First-principles data

compound	symmetry	theory	mean atomic volume [Å3/atom]
Sc5SiSe4S	C2/m	r²SCAN	22
tetragonal Mg2Zn4GeO8	I4/mmm, no. 139	DFT-LDA	10